Simulation summary

Arsenic on the tellurium site (site 2 of 2) in ordered W0.75Mo0.25Se1.5Te0.5 in P3m1 (1 out of 8) was studied in PBE+D3(BJ), where its substitution energy equals 0.44 eV.